cubic diamond (carbon), substitutional Be impurity (Be_{C}) by DD-RSH-CAM => distance from the Be atom to its nearest neighbour, C (charge +1) 1.69 Å, displacement of the Be atom from the lattice site (charge +1) 0.01 Å, distance from the Be atom to its nearest neighbour, C (charge 0) 1.63 Å, displacement of the Be atom from the lattice site (charge 0) 0.06 Å, distance from the Be atom to its nearest neighbour, C (charge -1) 1.62 Å, displacement of the Be atom from the lattice site (charge -1) 0.06 Å